amorphous Si3N4 surface with 4.3 NH2 nm⁻² and 4.3 NH nm⁻², reaction N-H* + SiMe3(NMe2) → N-SiMe3* + HNMe2 (SiMe3(NMe2) = (dimethylamino)trimethylsilane), 1.16 nm² cell | ωB97M-V//r2SCAN+rVV10 (remark: not checked against measurements; its edge-sharing tetrahedra may be unusually reactive; one patch of a glass that a learned potential made; the slab has a lower form) | ΔE_rxn (separated reactants → adsorbed products): -0.99 eV | reaction energy including product desorption, relative to the separated reactants: -0.44 eV | by-product desorption energy: 0.55 eV
bare α-Al2O3(0001), N atom (bonded to 3 F, and to Al of the surface) of intact adsorbed NF3, coverage 0.73 per nm² | r2SCAN+rVV10 (remark: at best metastable, as a reacted form is lower) | interatomic distance between bonded N and F atoms: 1.36 angstrom | adsorbate–surface N–Al bond length: 2.15 angstrom | height h above the top non-H atom of the adsorbate-free slab: 2.3 angstrom
amorphous form of InGaZnO4, Zn atom (bonded to 4 O at 1.92 to 2.07 Å), defect-free, quenched sample 5 | HSE06 on r2SCAN geometries (remark: such values missed their lab check; a learned potential made the glass) | ⁶⁷Zn NQCC (C_Q): -16.8 MHz
gaseous Hf(NMe2)2, name: bis(dimethylamido)hafnium | ωB97M-V without VV10//ωB97X-D3(BJ) | total dipole moment: 0.88 D